| Formula | Symmetry | System | Functional | Remark | Result |
|---|---|---|---|---|---|
| gas-phase dissociative ionization e⁻ + BEt2Cl → BEt2⁺ + Cl + 2 e⁻ | - | - | CCSD(T)//ωB97X-D3(BJ) | not checked against measurements | thermochemical threshold energy at 0 K 11.28 eV |
| hydroxylated anatase TiO₂(001), OH_t density = 4.7 nm⁻² (t = terminal) | - | reaction OH* + aniline → NHPh* + H2O (surface group's replacement), lateral cell area of 1.28 nm² | r2SCAN+rVV10 | - | length of the new Ti-N bond in the product 1.90 Å |
| α-quartz silica | - | Bi_Si, most stable configuration of each charge state | DFT-r2SCAN | not checked against measurements | relaxation volume (charge +1, Fermi level at the valence band top) 7.3 Å³; relaxation volume (charge +1, Fermi level at the conduction band bottom) 22.2 Å³; slope of the formation energy with tensile biaxial strain in the (001) plane (charge +1, Fermi level at the valence band top) -18 meV/%; slope of the formation energy with tensile strain under uniaxial stress along [100] (charge +1, Fermi level at the valence band top, minimum over orientations) -22 meV/%; slope of the formation energy with tensile strain under uniaxial stress along [100] (charge +1, Fermi level at the valence band top, maximum over orientations) 22 meV/% |
| magnesium aluminate spinel | Fd3̄m | Hf_Al, μi = μi(pure element) for every species | DFT-HSE06 | a lower state may be missing; a hybrid suits this metal reservoir poorly; not checked against measurements | formation energy with Fermi level in mid gap -0.01 eV; most stable charge with Fermi level in mid gap 1 e; formation energy with Fermi level at valence band top (charge +1) -3.60 eV; formation energy with Fermi level at valence band top (charge 0) 2.69 eV; formation energy with Fermi level at valence band top (charge -1) 9.66 eV |
| Si-doped monoclinic HfO₂ (P21/c) with 3.12% of cation sites doped and uncompensated O vacancies on 1.56% of O sites | - | unstressed, disorder represented by a single Hf₃₁SiO₆₃ quasirandom cell | DFT-HSE06 | not checked against measurements | mean static permittivity (at fixed strain) 17.2; mean optical permittivity 4.34; lowest principal static permittivity (at fixed strain) 14.3; middle principal static permittivity (at fixed strain) 17.3; highest principal static permittivity (at fixed strain) 20.0 |
| TiN(111) covered by 2/3 ML O + 1/3 ML OH, both on the N sites that continue the bulk lattice | - | Hf atom (bonded to 4 F, and to O of the surface) of intact adsorbed HfF4, at a coverage of 1.08/nm² | r2SCAN ΔSCF on r2SCAN+rVV10 geometries | its lab check passed, but had no case like this; an idealized termination; its calibration, in a metal, may not carry over; less sure for a transition metal in a compound | core-level Hf 4f7/2 binding energy (from the Fermi level, calibrated to one measured line) 17.58 eV |
| clean W(110) | - | tricarbonyl(trimethylenemethane)ruthenium adsorbed on a full inhibitor layer of butanethiol (bound by BuSH → C4H9* + S* + ½ H2; 2.7 per nm²), slab cell with a surface area of 1.48 nm² | transition-state theory on optB88-vdW//r2SCAN+rVV10 | not checked against measurements; with estimated vibrations | Arrhenius activation energy of molecular desorption (250 °C) 0.62 eV; log10 of the rate constant of molecular desorption in s⁻¹ (150 °C) 10.2; log10 of the rate constant of molecular desorption in s⁻¹ (250 °C) 11.6; log10 of the rate constant of molecular desorption in s⁻¹ (350 °C) 12.5 |
| sublimation 1/2 Ga2(tBu)4(CH5N2)2(s) → GaC9H23N2(g) (CH5N2 has SMILES CN[NH-]) | - | molecular crystal, sp. gr. P21/c, Z(primitive) = 4 | r2SCAN-D4//rev-vdW-DF2 | the same calculation in rev-vdW-DF2 missed its lab check on differences between like compounds | static sublimation energy (no vibrations) 151.7 kJ/mol; sublimation enthalpy at 298 K (estimated as the static energy minus 2RT) 146.8 kJ/mol |
| gallium zinc oxide (amorphous, 1 Ga per 5 Zn) | - | O atom (bonded to 4 Zn; 3.22 Å from the defect) at an O vacancy holding one H (charge +1; as H on metal; the missing O was bonded to 1 Ga and 2 Zn; nearest metals Ga at 1.9 Å, Zn at 2.0 Å, Zn at 2.6 Å, Zn at 2.8 Å and Zn at 2.9 Å) | HSE06 on r2SCAN geometries | such values missed their lab check; a learned potential made the glass; includes a lasting rearrangement of the glass; the sign means little, as η is near 1 | quadrupole coupling C_Q of ¹⁷O -2.43 MHz |
| overall reaction TiI₄(g) + 4 SiH₂I₂(g) = TiSi₂(s) + 2 SiI₂(g) + 8 HI(g) | - | - | ωB97M-V with measured sublimation enthalpies and rev-vdW-DF2's formation energy of the solid | this method missed its lab check | reaction enthalpy at 298 K 6.44 eV |
| CF2 adsorbed on Si(100)-(2×1), with one Cl on each dimer atom | - | coverage 0.85 per nm², reacted: its C on 2 Si, inserted into a surface bond, and in the surface 1 Si-Si bond opened | HSE06-D3//r2SCAN+rVV10 | not checked against measurements; other products may be lower | reactive adsorption energy from the gas (negative if exothermic) -2.09 eV |
| H₂O(a) + Br(a) → HBr(a) + OH(a) on Mo₃Si(110) (Si-terminated) | - | - | optB88-vdW//rev-vdW-DF2 | not checked against measurements | reaction energy (each species adsorbed separately) 0.67 eV |
| In₂S₃ monolayer (α-In₂Se₃ prototype) | - | at -2% biaxial strain, in a form with sixfold metals and the middle anion moved along a lattice vector, on the polar form's lattice | r2SCAN+rVV10 | not checked against measurements | energy relative to the polar form -84.82 meV per 5-atom cell |
| clean Ru(0001) | - | surface Ru atom (bonded to H and 9 Ru, and to Al of the adsorbate; 0.1 Å above the adsorbate-free surface's top heavy atom) beside intact adsorbed AlHMe2, at a coverage of 0.99/nm² | r2SCAN on r2SCAN+rVV10 geometries | at best metastable, as a reacted form is lower | Bader charge of Ru (ground state) -0.24 e; Bader charge of Ru (with the core hole, counting its charge) -0.49 e |
| amorphous In-Ga-Zn oxide (In:Ga:Zn = 1:3:2) | - | O atom (bonded to 2 In and 1 Ga; 2.97 Å from the defect) at interstitial H (charge +1; as a hydroxyl; nearest metals Ga at 2.4 Å, Ga at 2.5 Å, Ga at 2.5 Å, Ga at 2.7 Å and In at 3.2 Å) | DFT-r2SCAN | not checked against measurements; a learned potential made the glass; without the cell's charged background, about 0.2 eV higher per unit of positive charge; with the core hole its sign may differ | initial-state O 1s binding-energy shift (relative to its element's mean in the defect-free film) -0.45 eV; initial-state O 1s binding-energy shift (relative to the same atom without the defect) 0.05 eV |
| dissociation step *CH₃N(C)CH₂CNC → *CH₃N(C)CH₂C + *CN on the (111) facet of Ni | - | - | rev-vdW-DF2 | this method missed its lab check | activation barrier from the adsorbed reactant 0.45 eV |
| rutile-phase TiO₂ containing 2 La in place of Ti and 1 vacant O site per 16 formula units | - | lowest in energy of the arrangements tried, relaxed to σij = 0, P1 space group, indexed on the ideal rutile cell with a ≤ b | r2SCAN+rVV10 | this method missed its lab check; the rutile cell is partly reconstructed; the rutile cell can't hold a distortion that may lower it; undoped rutile TiO2 comes out much too soft | soft-mode frequency along a 44 cm-1; soft-mode frequency along b 44 cm-1; soft-mode frequency along c 96 cm-1; soft-mode share of the ionic permittivity along a 0.23; soft-mode share of the ionic permittivity along b 0.33; soft-mode share of the ionic permittivity along c 0.22 |
| the reaction SiBr2Cl* → SiBrCl* + Br* on Si-terminated tetragonal WSi2(112) | - | - | optB88-vdW//rev-vdW-DF2 | not checked against measurements | reaction energy (each species adsorbed separately) -0.39 eV |
| amorphous indium gallium zinc oxide with an atomic ratio of In:Ga:Zn = 1:1:4 | - | O atom (bonded to 1 Ga and 3 Zn; 3.64 Å from the defect) at an O vacancy (charge +2; the missing O was bonded to 1 Ga and 3 Zn; nearest metals Zn at 2.2 Å, Zn at 2.4 Å, Ga at 2.4 Å, Zn at 2.6 Å and Ga at 3.1 Å) | DFT-r2SCAN | such values missed their lab check; a learned potential made the glass | quadrupole coupling C_Q of ¹⁷O 1.67 MHz; field-gradient asymmetry η 0.61 |
| baddeleyite (zirconia) | - | Hᵢ-Hᵢ pair, charge +1, spin 1/2, about C1 symmetry, nucleus: Zr with 7 O at 2.05 to 2.29 Å, 3.32 Å from the atom with the most spin | DD-PBE0 on HSE06 geometries | hardly checked against measurements for such a metal; this charge is never the stable one; much of the isotropic part may be the PAW potential's error; the isotropic part is numerically unsure by about 3 MHz; the orbital term is left out, and may be large; the isotropic part lacks core polarization | isotropic ⁹¹Zr hyperfine coupling a 9.23 MHz |
| hexafluoroacetylacetone (enol) adsorbed on bare AlN(10-10) | - | coverage 1.08 per nm², intact | ωB97M-V//r2SCAN+rVV10 | not checked against measurements; at best metastable, as a reacted form is lower in r2SCAN+rVV10 | adsorption energy (negative if bound) -3.77 eV |
| HfO₂ (polar orthorhombic, No. 29) doped with In and Ta on 6.25% and 6.25% of the cation sites respectively | - | zero stress, single Hf₂₈In₂Ta₂O₆₄ SQS, single domain, axis 1 ∥ long axis, axis 3 ∥ P (fluorite reference) | DFT-HSE06 | not checked against measurements | elastic constant C11 349 GPa; elastic constant C22 413 GPa; elastic constant C33 405 GPa; elastic constant C23 132 GPa; elastic constant C13 96 GPa; elastic constant C12 136 GPa |
| HfO₂:Sc (Pca2₁, 6.25% cation-site substitution, 1.56% of O sites vacant for charge balance) | - | unstressed, disorder represented by a single Hf₃₀Sc₂O₆₃ quasirandom cell | DFT (LDA) | not checked against measurements | calculated band gap (counting any defect levels) 3.5 eV |
| rutile TiO₂ codoped with 1 La_Ti and 1 Ta_Ti per 16 f.u. | - | lowest in energy of the arrangements tried, relaxed to σij = 0, P1 space group, indexed on the ideal rutile cell with a ≤ b | r2SCAN+rVV10 | not checked against measurements; the rutile cell is partly reconstructed; the rutile cell can't hold a distortion that may lower it; the cell is polar, so this may be a frozen ferroelectric's response; undoped rutile TiO2 comes out much too soft; includes local shifts around the defects | ionic polarization from formal charges 18.3 μC/cm² |
| tetragonal ZrO₂ (P42/nmc) with Si on 12.5% of cation sites in a layer-by-layer filling of adjacent cation planes normal to the polar phase's c axis | - | no external stress, supercell composition Zr₂₈Si₄O₆₄ | DFT (LDA) | not checked against measurements | shortest edge of the pseudocubic cell 4.952 Å; middle edge of the pseudocubic cell 5.014 Å; longest edge of the pseudocubic cell 5.112 Å |
| aqueous [Mg(NH2OH)(OH)(H2O)4]⁺ | - | octahedral, singlet, ligand bound by 1 amine N, protonated at O on N; ligand, in any protonation state: hydroxylamine | B3LYP-D4/C-PCM with no outer waters | - | O-H bond length of the most positive H 0.970 Å; zero-point energy 397.1 kJ/mol; coordination number of Mg 6 |
| solid Cd(C8H20N2)(hfac)2 (C8H20N2 has SMILES CCN(C)CCN(C)CC) | - | molecular crystal, space group P21/c, 4 formula units per primitive cell, an ordered model of a disordered crystal | rev-vdW-DF2 | this method missed its lab check on differences between like compounds; this functional's sublimation energies depend on the pseudopotentials | static sublimation energy (no vibrations) 139.1 kJ/mol; sublimation enthalpy at 298 K (estimated as the static energy minus 2RT) 134.2 kJ/mol; energy to separate the crystal into unrelaxed molecules 148.6 kJ/mol; energy change of a free molecule on relaxing from its shape in the crystal -9.4 kJ/mol |
| hydrogen interstitial (H_i) in low-density amorphous InGaZnO₄, density 5.24 g/cc | - | 168-atom model no. 6 | DD-PBE0 | a learned potential made the glass; not checked against measurements; corrected for the glass's own relaxation | transition level below conduction band (+1/-1, between each charge's most stable site, counting only the hydride at -1) -0.02 eV; transition level below conduction band (+1/-1, between each charge's most stable site) 0.20 eV |
| bare m-HfO₂(1̄11) surface | - | N atom (bonded to 2 C and Hf, and to Hf of the surface; one of 2 alike) of intact adsorbed Hf(NMe2)4, at a coverage of 0.76/nm² | r2SCAN+rVV10 | - | bond length N-C 1.46 Å; bond length N-Hf 2.22 Å; bond length N-Hf (to the surface) 2.28 Å; height above the adsorbate-free surface's top heavy atom 1.4 Å |
| indium zinc oxide (amorphous, 1 In per 2 Zn) | - | O atom (bonded to 2 In and 2 Zn; 2.76 Å from the defect) at interstitial H (charge -1; as H on metal; nearest metals Zn at 1.6 Å, In at 2.0 Å, Zn at 2.3 Å, Zn at 2.8 Å and In at 3.3 Å) | HSE06 on r2SCAN geometries | such values missed their lab check; a learned potential made the glass; usually not the lowest form at this charge | quadrupole coupling C_Q of ¹⁷O 2.22 MHz |
| amorphous indium gallium zinc oxide with an atomic ratio of In:Ga:Zn = 1:1:2 | - | Zn atom (bonded to 4 O; 2.58 Å from the defect) at interstitial H (charge -1; as a hydroxyl; nearest metals Zn at 2.4 Å, Zn at 2.5 Å, Zn at 2.6 Å, In at 2.8 Å and Zn at 3.1 Å) | LAK on r2SCAN geometries | such values missed their lab check; a learned potential made the glass; it may ionize in a larger cell; metals trap two of the electrons, and in HSE06 such forms are almost never as stable as charge +1 | quadrupole coupling C_Q of ⁶⁷Zn -27.6 MHz |
| gas-phase elimination of atomic hydrogen from BH₂(OH₂)⁺ yielding BH(OH₂)⁺ | - | - | ωB97M-V//ωB97X-D3(BJ) | not checked against measurements | dissociation energy at 0 K 4.87 eV |